Computed values

Within G0W0 and the Bethe-Salpeter equation, for the lowest exciton, which may be dark or indirect, B6 Br1 K3 O10 [R3m] (r2SCAN-optimized structure) is found to have a calculated optical band gap energy of 7.31 eV.